Calculated properties

1. MgK2Cl2I2 (space group I4/mmm), external pressure of 1.5 GPa: HSE volume 30.4 Å³/atom